compound; case; method; remark; Arrhenius desorption activation energy of the intact molecule at 250 °C [eV]; log10 of the first-order rate constant for molecular desorption in s⁻¹ at 150 °C; log10 of the first-order rate constant for molecular desorption in s⁻¹ at 250 °C; log10 of the first-order rate constant for molecular desorption in s⁻¹ at 350 °C
amorphous SiO2 surface with an OH density of 4.1 nm⁻²; "tris(acetylacetonato)ruthenium adsorbed on a full inhibitor layer of acetic acid (bound by AcOH + OH* → C2H3O2* + H2O; 3.4 per nm²), supercell area of 1.45 nm²"; transition-state theory on rev-vdW-DF2//r2SCAN+rVV10; "not checked against measurements; crowded by its periodic images; one patch of a glass that a learned potential made; the slab has a lower form; with estimated vibrations"; 0.97; 7.7; 9.9; 11.4